Calculated properties

HSE run on ZB gallium arsenide, Ti interstitial defect (Tiᵢ), q = +1, spin state 2S = 3 finished: distance between Ti and its 4 nearest Ga neighbours = 2.62 Å, stretching force constant between titanium and each of its 4 nearest gallium atoms = 3.7 eV/Å², distance between Ti and its 6 nearest As neighbours = 2.85 Å, stretching force constant between titanium and each of its 6 nearest arsenic atoms = 2.3 eV/Å²